First-principles data

WGeSi in I4mm, neutral Si-on-Ge antisite (Si_Ge), 27-atom supercell, referenced to the pure elements / r2SCAN meta-GGA (remark: doubtful: it includes the strain energy of another functional's geometry) / energy of formation -0.6 eV
Al3PAsSb in Cm, neutral Al vacancy (next to 1 As, 1 P and 2 Sb), 54-atom cell, from the pure elements / PBE+D3(BJ) (remark: doubtful: it includes the strain energy of another functional's geometry) / energy of formation 2.7 eV
GaAl2InO6 in R3, neutral Ga-on-In antisite (Ga_In), 40-atom supercell, referenced to the pure elements / r²SCAN+D4 (remark: doubtful: it includes the strain energy of another functional's geometry) / energy of formation -0.7 eV
Cd2SeTe in R3m, neutral vacancy on the Se sublattice (V_Se), 28-atom supercell, referenced to the pure elements / DFT (PBEsol) / energy of formation 2.8 eV
SnGe15 in P3m1, neutral interstitial Sn (Sn_i), 48-atom supercell, Sn-rich conditions / AM05 (remark: doubtful: it includes the strain energy of another functional's geometry) / energy of formation 2.3 eV
Ge2SiN4 in Imma, neutral Ge vacancy (4-fold site), 28-atom cell, from the pure elements / PET-OMat-S (machine-learned potential) (remark: doubtful: the cell, or its vacuum, may be too small for this result) / energy of formation 7.0 eV
zinc-blende GaAs in F-43m, neutral As vacancy, 32-atom cell, Ga-rich / DFT (PBEsol) / energy of formation 2.7 eV
WMo3N4 in P-6m2, neutral interstitial N (N_i), 32-atom supercell, referenced to the pure elements / rSCAN (remark: doubtful: it includes the strain energy of another functional's geometry) / energy of formation 2.8 eV
CdI2-type HfSe2, neutral vacancy on the Se sublattice (V_Se), (0001) biaxial strain ε = +0.8%, 27-atom cell, Hf-rich limit / PBE+D3(BJ) (remark: doubtful) / energy of formation 1.4 eV
ScInAl2O6 in R3, neutral Al-on-Sc antisite (Al_Sc), 40-atom supercell, referenced to the pure elements / r2SCAN meta-GGA / energy of formation 1.8 eV
InAlSbBi in R3m, neutral Sb vacancy, 28-atom cell, from the pure elements / r2SCAN meta-GGA (remark: doubtful: it includes the strain energy of another functional's geometry) / energy of formation 2.9 eV
Ru2CoSn in Fm-3m, neutral Ru-on-Sn antisite, 32-atom cell, from the pure elements / DFT (PBEsol) / energy of formation 1.2 eV
Hf2S in P63/mmc, neutral vacancy on the S sublattice (V_S), 24-atom supercell, Hf-rich conditions / PW91 (remark: doubtful: it includes the strain energy of another functional's geometry) / energy of formation 0.8 eV
Mg5Pb in R32, neutral vacancy on the Pb sublattice (V_Pb), 24-atom supercell, Mg-rich conditions / SevenNet-l3i5 (machine-learned potential) / energy of formation 0.7 eV
R8 Si in R-3, neutral Si vacancy (site 1 of 2), under -1% of biaxial strain in the (0001) plane, 32-atom cell, from the pure elements / modified Tersoff (force field) / energy of formation -1.3 eV
PtSeTe in P3m1, neutral Pt-on-Se antisite (Pt_Se), 27-atom supercell, referenced to the pure elements / DFT (PBEsol) / energy of formation 0.8 eV
schreibersite (Fe3P), neutral vacancy on the Fe sublattice (V_Fe) (next to 10 Fe and 4 P), 32-atom supercell, Fe-rich conditions / PET-OMat-S (machine-learned potential) / energy of formation 1.0 eV
HfTiZr2O8 in C222, neutral O vacancy (next to 1 Hf, 1 Ti and 1 Zr), 36-atom cell, from the pure elements / r2SCAN meta-GGA / energy of formation 6.3 eV
Mg7La in P4/mmm, neutral Mg vacancy (site 2 of 4), under +2% of biaxial strain in the (001) plane, 64-atom cell, La-rich / DFT (PBEsol) / energy of formation 1.8 eV
TlAuP2 in R3m, neutral Au-on-P antisite (Au_P) (next to 1 Au and 3 Tl), 28-atom supercell, referenced to the pure elements / PET-MAD-S 1.6 (machine-learned potential) / energy of formation -0.3 eV
Sc3InAl2Sb6 in P4mm, neutral Al vacancy (site 1 of 2), 48-atom cell, from the pure elements / SevenNet-l3i5 (machine-learned potential) / energy of formation 0.2 eV
ScAlN2 in R-3m, neutral N vacancy (next to 6 Sc), 32-atom cell, from the pure elements / TPSS (remark: doubtful: it includes the strain energy of another functional's geometry) / energy of formation 4.2 eV
SnGeSi14 in Cm, neutral vacancy on the Si sublattice (V_Si) (site 5 of 10), 32-atom supercell, referenced to the pure elements / DFT-LDA / energy of formation 2.1 eV
NbMo3S8 in P-6m2, neutral interstitial S (S_i), 36-atom supercell, referenced to the pure elements / optB88-vdW (remark: doubtful: it includes the strain energy of another functional's geometry) / energy of formation 2.6 eV
Ta3NbO10 in Pm, neutral vacancy on the O sublattice (V_O) (site 2 of 10), 28-atom supercell, referenced to the pure elements / MACE-MPA-0 (machine-learned potential) / energy of formation 4.9 eV
hexagonal ZnS, neutral vacancy on the Zn sublattice (V_Zn), 36-atom supercell, Zn-rich conditions / MACE-MPA-0 (machine-learned potential) / energy of formation 3.4 eV
Ti2CO in R-3m, neutral vacancy on the C sublattice (V_C), 28-atom supercell, referenced to the pure elements / DFT (PBEsol) / energy of formation 2.4 eV
trigonal Ge2Bi2Te5, neutral interstitial Ge (Ge_i), 36-atom supercell, referenced to the pure elements / DFT-LDA (remark: doubtful: it includes the strain energy of another functional's geometry) / energy of formation 1.2 eV
Ba2PdO3 in Immm, neutral Pd vacancy, 30-atom cell, from the pure elements / r2SCAN meta-GGA (remark: doubtful: it includes the strain energy of another functional's geometry) / energy of formation 2.0 eV
alpha-Ge3N4, neutral vacancy on the Ge sublattice (V_Ge) (site 1 of 2), 28-atom supercell, Ge-rich conditions / DFT (PBEsol) / energy of formation 9.8 eV
MgO in Fm-3m, neutral Mg vacancy, 54-atom cell, Mg-rich / DFT (PBE) (remark: doubtful: it includes the strain energy of another functional's geometry) / energy of formation 8.0 eV
GaAl5P3As3 in P3m1, neutral P-on-As antisite (P_As) (site 2 of 3), 48-atom supercell, referenced to the pure elements / SevenNet-0+D3(BJ) (machine-learned potential) / energy of formation -0.3 eV